Simulation summary

Task: estimate the DFT-PBEsol result for the VPd₅Cu₄ (110) surface (space group P4/mmm, no. 123) (8.5 Å thick layer).
Answer: magnetic moment 0.16 μB per atom

Task: estimate the HISS result for the CoNiCu₂ (11-20) surface (space group R3m, no. 160) (6.2 Å thick layer).
Answer: magnetic moment 0.72 μB per atom

Q: What does DFT-PBEsol give for a film with its surfaces parallel to the (111) planes of Cr₂Pt₆B (thickness: approx. 14 Å, indexing: ordered cell)?
A: The magnetic moment is 0.74 μB per atom.

Q: What does HISS give for the inverse Heusler Mn₂CoGa (110) surface (space group F-43m, no. 216) (4.0 Å thick layer)?
A: The magnetic moment is 2.51 μB per atom.

Q: What does DFT-r2SCAN give for the Y₆CoBr₁₀ (010) surface (space group P-1, no. 2) (8.0 Å thick layer)?
A: The magnetic moment is 0.06 μB per atom.

Q: What does DFT-PBEsol give for the TiAgIn (100) surface (space group C2/m, no. 12) (7.1 Å thick layer)?
A: The magnetic moment is 0.25 μB per atom.

Task: estimate the WC result for the MnFe₃ (110) surface (space group P4/mmm, no. 123) (7.8 Å thick layer).
Answer: magnetic moment 1.96 μB per atom

Q: What does HISS give for double perovskite barium holmium niobate?
A: The magnetic moment is 0.40 μB per atom.

Q: What does DFT-r2SCAN give for ZnMoF₆ (space group C2/m, no. 12)?
A: The magnetic moment is 0.25 μB per atom.

Task: estimate the optPBE-vdW result for the Fe₄Co₃ (101) surface (space group I4/mmm, no. 139) (8.3 Å thick layer).
Answer: magnetic moment 2.32 μB per atom

Task: estimate the DFT-r2SCAN result for the Mn₄Co₃Ni (110) surface (space group P4/mmm, no. 123) (6.0 Å thick layer).
Answer: magnetic moment 2.62 μB per atom

Q: What does DFT-r2SCAN give for the (110) surface of MnAgAl2 (space group P4/mmm) (3.9 Å film)?
A: The magnetic moment is 0.89 μB per atom.

Task: estimate the r2SCAN+D3(BJ) result for VSe₂ (vanadium diselenide) (space group R3m, no. 160).
Answer: magnetic moment 0.33 μB per atom

Q: What does BEEF-vdW give for the Mn₃Co₅Ni₂ (110) surface (space group P4/mmm, no. 123) (5.2 Å thick layer) (remark: not the ground state)?
A: The magnetic moment is 2.12 μB per atom.

Q: What does DFT-HSE06 give for Cu₃CoSe₄ (space group P-43m, no. 215)?
A: The magnetic moment is 0.16 μB per atom.

Task: estimate the DFT-PBEsol result for the (100) surface of Mn2GaGe (space group I4mm) (6.8 Å film) (remark: doubtful).
Answer: magnetic moment 0.55 μB per atom

Q: What does DFT-r2SCAN give for FeIrGa (space group P-62m, no. 189)?
A: The magnetic moment is 1.15 μB per atom.

Q: What does SCAN+rVV10 give for the NaMn₃O₆ (100) surface (space group C2/m, no. 12) (9.4 Å thick layer)?
A: The magnetic moment is 0.90 μB per atom.

Q: What does DFT-r2SCAN give for FeCo4Ni8 (space group C2/m)?
A: The magnetic moment is 1.21 μB per atom.

Q: What does DFT-PBEsol give for Zr2Fe8SiGe3 (space group Amm2)?
A: The magnetic moment is 0.50 μB per atom.

Q: What does TASK give for CeNbO₄ (cerium niobate) (space group I4₁/a, no. 88)?
A: The magnetic moment is 0.17 μB per atom.

Q: What does DFT-PBEsol give for MnNiSe₂ (space group P-3m1, no. 164)?
A: The magnetic moment is 0.78 μB per atom.

Q: What does DFT-r2SCAN give for a film with its surfaces parallel to the (100) planes of SrFeCoSi₂ (≈12 Å thick, Sr → Ca substitution at the outermost Sr sites) (remark: doubtful)?
A: The magnetic moment is 0.35 μB per atom.

Task: estimate the DFT-r2SCAN result for GdAgSi (space group P-62m).
Answer: magnetic moment 2.35 μB per atom